Simulation summary

With PET-MAD-S 1.6 (machine-learned potential), we obtain for ordered In0.8Ga0.2P0.8As0.2 (space group I-4m2, no. 119) (remark: without LO-TO splitting) a highest zone-center phonon of 345 cm-1.
With SevenNet-0 (machine-learned potential), we obtain for a neutral Si_Sn center (site 1 of 2) in SnSi6 (space group Cm, no. 8) (42-atom supercell, Sn-rich conditions) a formation energy of -0.74 eV.
Calculations on a Te_P center in CaZn2P2 (space group P-3m1, no. 164) (1 in every 12 substituted) with optB88-vdW (remark: doubtful: it includes the strain energy of another functional's geometry) yield a substitution energy of 1.05 eV.
Calculations on Ca4S3 (space group R-3m, no. 166) with DFT (LDA) yield a volume of 24.1 Å³/atom.
With DFT-PBEsol, we obtain for Pt3Pd2 (space group I4/mmm, no. 139) a lowest optical phonon at the zone centre (negative if imaginary) of 66.03 cm⁻¹.
With DFT (r2SCAN), we obtain for a (010) thin film of LaPTe (≈8-Å-thick layer with the outermost Te substituted by S, indices in the ordered crystal's lattice basis) an electron affinity of 3.88 eV.
With PET-OMat-S (machine-learned potential), we obtain for In4AlN3P2 (space group R3m, no. 160) a volume of 18.6 Å³/atom.
Calculations on a B_O center in Ba4In2O (space group P21/m, no. 11) (1 in every 4 substituted) with DFT-PBEsol yield a density of states within about 0.4 eV of the Fermi level of 0.812 states/eV per atom.
Calculations on Cs2CaI4 (space group I4/mmm, no. 139) with hybrid DFT (HSE06) yield a calculated smallest direct gap of 4.915 eV.
With HSE12s, we obtain for BaSrSnS4 (space group P21/m, no. 11) a calculated band gap of 3.43 eV.
Calculations on a sheet of Sn2ZnO3 (space group Pmn21) (1 layer) with r2SCAN+D3(BJ) yield an ionization potential of 5.49 eV.
With DFT-PBEsol, we obtain for LaOH (space group R-3m, no. 166) a calculated smallest direct gap of 3.420 eV.
Calculations on the (101) surface of thorium nitride chloride (space group P4/nmm, no. 129) (10.5 Å slab) with hybrid DFT (HSE06) yield a mean distance to the nearest neighbour of 2.525 Å, a distance between the film's outermost nuclei of 11.94 Å and a shortest distance between two atoms of 2.219 Å.
With DFT (r2SCAN), we obtain for a neutral v_Ta center (next to 12 Fe and 4 Ta) in MgTa3Fe8 (space group P3m1, no. 156) (36 atoms/cell) a density of states within about 0.4 eV of the Fermi level of 0.671 states/eV per atom, a spin polarisation near the Fermi level of -4.20 %, a net spin moment of the cell of 44.75 μB and a largest spin moment on one atom of 2.441 μB.
Calculations on Pb substituting for Ga in Zr6FeGa2 (space group P-62m) (1 in 6) with DFT (r2SCAN) yield a lattice constant a of 7.879 Å, a lattice constant c of 3.374 Å, a mean distance from the doped site to its 11 nearest neighbours of 3.120 Å and a change in volume per atom of 1.894 %.
With DFT (r2SCAN), we obtain for the (11-20) surface of TlCdAsBr6 (space group P312, no. 149) (10.4 Å slab) a surface energy of 0.13 J/m2.
Calculations on a Pt_Ag center (site 4 of 4) in Ag4HgGe2S7 (space group Cc, no. 9) (1 in every 8 substituted) with DFT (r2SCAN) yield a lattice constant a of 17.68 Å, a lattice constant b of 6.738 Å, a lattice constant c of 10.50 Å, a mean distance from the doped site to its 4 nearest neighbours of 2.404 Å and a change in volume per atom of -1.628 %.
Calculations on the (100) surface of Sc5Sb4S (space group I4/mmm, no. 139) (8.1 Å slab) with optB88-vdW yield a work function of 4.11 eV.
With r2SCAN+D3(BJ)-ATM, we obtain for the (100) surface of Rh3Pt (space group I4/mmm, no. 139) (3.8 Å slab) a work function of 5.39 eV.
With DFT (r2SCAN), we obtain for the (11-20) surface of CoPd2Ni (space group R3m, no. 160) (4.0 Å slab) a surface energy of 1.86 J/m2.
Calculations on P substituting for B in AlB2-type TiB2 (space group P6/mmm) (1 in 16) with hybrid DFT (HSE06) yield a density of states within about 0.4 eV of the Fermi level of 0.191 states/eV per atom.
With DFT (r2SCAN), we obtain for Zn6SeTe5 (space group Pm, no. 6) a lattice constant a of 7.394 Å, a lattice constant b of 4.277 Å and a lattice constant c of 10.45 Å.
Calculations on the (11-20) surface of RbCaCl3 (space group R3c) (15.1 Å film) with DFT (r2SCAN) yield an ionization potential of 7.45 eV.
Calculations on the (10-10) surface of Rb2LiCrBr6 (space group P-3m1, no. 164) (18.9 Å slab) with DFT (LDA) yield an ionization potential of 5.20 eV.